Simulation summary

TaW6 [Fmmm, No. 69], -1% biaxial strain parallel to (010) / PBEsol / computed energy band gap: 0.00 eV
CaBaZr2O6 [P4/mmm], on the lattice of CaPbZr2O6 / HSE06@PBE / computed energy band gap: 5.11 eV
CuPt-ordered GaAlAs2 [R3m] / PBEsol0 (remark: doubtful: the k-mesh, or the interpolation on it, may be too coarse) / computed energy band gap: 2.25 eV
CuIn2GeO6 [P-6m2, No. 187], +2.4% biaxial strain parallel to (0001) / PBEsol / computed energy band gap: 0.00 eV
SnGe2Si2 [Cm], +1.5% biaxial strain in the (001) plane, other dimensions held / PBE / computed energy band gap: 0.21 eV
orthorhombic tridymite (SiO2) [C2221, No. 20], -1% [010] uniaxial strain / HSE06@PBE / computed energy band gap: 7.34 eV; vs lab value: unstrained SiO2 (amorphous, fused silica): band gap = 8.7 eV
Cs2S [Fm-3m, No. 225] / HSE06 / computed energy band gap: 2.76 eV
YAlO3 [R-3c], -2% biaxial strain in the (0001) plane / rSCAN / computed energy band gap: 5.69 eV